1. (12-32)-oriented MnCs4Cl6 surface in R-3c, no. 167: r²SCAN+U+rVV10 surface energy 0.27 J/m2